Formula & Space group & System & Theory & Result \\
\hline
MoNiIr & P2_1/m & - & DFT (r2SCAN) & main component Vzz of the EFG tensor at Mo 1.80 ×10²¹ V/m²; asymmetry parameter of the electric field gradient at Mo 0.30; modulus of the molybdenum nuclear quadrupole coupling e²Qq/h 0.959 MHz; highest NQR transition frequency for Mo 0.283 MHz; main component Vzz of the EFG tensor at Ni -2.11 ×10²¹ V/m²; asymmetry parameter of the electric field gradient at Ni 0.14 \\
VCo2Pt2 & Cmcm & - & DFT (r2SCAN) & mean Bader charge on vanadium atoms 1.29 e; mean Bader charge on cobalt atoms 0.22 e; mean Bader charge on platinum atoms -0.86 e \\
CaCoF4 & I4_1/a & - & r2SCAN+U & highest spin moment in any atom-centred sphere 2.60 μ_B \\
BaIrO3 & P63/mmc & - & DFT (r2SCAN) & main component Vzz of the EFG tensor at Ba 10.4 ×10²¹ V/m²; asymmetry parameter of the electric field gradient at Ba 0.00; modulus of the barium nuclear quadrupole coupling e²Qq/h 59.3 MHz; highest NQR transition frequency for Ba 29.6 MHz; main component Vzz of the EFG tensor at O -10.5 ×10²¹ V/m²; asymmetry parameter of the electric field gradient at O 0.07 \\
CaRhIrGe2 & I-4m2 & 193Ir Mössbauer spectroscopy & DFT (r2SCAN) & Ir Mössbauer isomer shift with respect to iridium metal -0.56 mm/s \\
K3PuSb2Te6 & C2/m & 121Sb Mössbauer spectroscopy & r2SCAN+rVV10 & isomer shift at Sb nuclei (InSb standard) -7.26 mm/s; Sb Mössbauer quadrupole coupling constant e²qQ 0.80 mm/s; main component Vzz of the EFG tensor at Sb -1.83 ×10²¹ V/m²; asymmetry parameter of the electric field gradient at Sb 0.16 \\
YNiPd & Imma & - & DFT (r2SCAN) & CIELAB lightness L* 83; a* value 1; CIELAB yellow-blue coordinate b* 5; chroma C* 5 \\
BaV(PO4)2 & C2/m & - & r2SCAN+U & net magnetization 0.00 μB/atom \\
Ba3NbP3O & Pnma & - & r2SCAN+rVV10 & electron effective mass me* along the a direction 0.82 mₑ; electron effective mass along b 1.3 mₑ; me*[001] 1.7 mₑ \\
SnTa2O6 & C2/m & - & DFT (r2SCAN) & 2p-projected electron count per O site in the occupied bands 4.9; mean energy of the filled oxygen 2p states measured from the valence band edge -4.14 eV \\
Ag6ZnAl2 & C2/c & - & DFT (r2SCAN) & modulus of the aluminum nuclear quadrupole coupling e²Qq/h 1.58 MHz; highest NQR transition frequency for Al 0.468 MHz \\
Tl2BiAsTe4 & P2/m & - & r2SCAN+rVV10 shifted to the HSE06 gap & refractive index (589 nm, 6° from c) 5.88; 589 nm index of refraction with vibration direction approximately normal to (100) 6.35; real part of the refractive index for E ∥ b at 589 nm 6.63 \\
C22H10Cl2F2O4 & P2_1/c & - & r2SCAN+rVV10 & 2p-projected electron count per C site in the occupied bands 2.6; mean energy of the filled carbon 2p states measured from the valence band edge -4.71 eV; 1s-projected electron count per H site in the occupied bands 0.7; mean energy of the filled hydrogen 1s states measured from the valence band edge -5.44 eV; 2p-projected electron count per O site in the occupied bands 4.5; mean energy of the filled oxygen 2p states measured from the valence band edge -3.83 eV \\
BaYAuTe3 & Cmcm & - & r2SCAN+rVV10 shifted to the HSE06 gap & theoretical E_onset − Eg 0.69 eV; direct absorption onset at α = 10 μm⁻¹ 2.70 eV; direct absorption coefficient at 589 nm 3.4 per μm; ideal PCE at 0.5 μm absorber thickness (direct transitions only) 18.4 % \\
ScHfNi2Al4 & Amm2 & - & DFT (r2SCAN) & free-carrier plasma energy without interband screening 3.41 eV; minimum principal-axis bare plasma energy ħω_p,min 1.80 eV; lowest-energy plasmon 16.04 eV; −Re(ε)/Im(ε) at a wavelength of 633 nm 0.07; solar absorptance of an opaque sample 44 %; visible light transmittance of a 10 nm film 23 % \\
LaHfPd4Al2 & P-6m2 & - & DFT (r2SCAN) & real part of the dielectric function at 633 nm -1.1; ε2 at 633 nm 9.6 \\
V3Mo2Pd & P4/mmm & - & DFT (r2SCAN) & volume-specific absorption cross-section σ_abs/V of a small sphere in H₂O (400–700 nm) 11 μm²/μm³; volume-specific absorption cross-section σ_abs/V of a small sphere in H₂O (700–1350 nm) 2.5 μm²/μm³ \\
C12H8O2N4 & C2/m & - & r2SCAN+rVV10 shifted to the HSE06 gap & real part of the refractive index for E ∥ b at 589 nm 1.64; refractive index n at 589 nm for polarisation normal to (100) 2.03; refractive index for 589 nm light polarised parallel to the c-axis 2.97 \\
LaSnTe3 & C2/m & - & r2SCAN+rVV10 & 5s-projected electron count per Te site in the occupied bands 1.7; mean energy of the filled tellurium 5s states measured from the valence band edge -10.90 eV; 5p-projected electron count per Te site in the occupied bands 4.4; mean energy of the filled tellurium 5p states measured from the valence band edge -2.40 eV \\
Bi8Se7 & P-3m1 & - & r2SCAN+rVV10 & bulk modulus B 36 GPa \\
BaMnCl6 & C2/c & - & hybrid DFT (HSE06) & theoretical direct band gap 1.96 eV \\
Sc6PtAl5 & Cmmm & - & DFT (r2SCAN) & R at λ = 450 nm 50 %; R at λ = 550 nm 55 %; R at λ = 633 nm 57 %; R at λ = 650 nm 57 % \\
BaBi(PO4)2 & P-3 & - & DFT (r2SCAN) & 5p-projected electron count per Ba site in the occupied bands 6.0; mean energy of the filled barium 5p states measured from the valence band edge -10.90 eV; 6s-projected electron count per Bi site in the occupied bands 1.6; mean energy of the filled bismuth 6s states measured from the valence band edge -8.40 eV; 6p-projected electron count per Bi site in the occupied bands 1.2; mean energy of the filled bismuth 6p states measured from the valence band edge -5.73 eV \\
MoGaAl4 & P6_322 & - & DFT (r2SCAN) & Mo 4d partial density of states at the Fermi level per eV per Mo atom 0.45; Ga 4s partial density of states at the Fermi level per eV per Ga atom 0.019; Ga 4p partial density of states at the Fermi level per eV per Ga atom 0.10; Al 3p partial density of states at the Fermi level per eV per Al atom 0.055 \\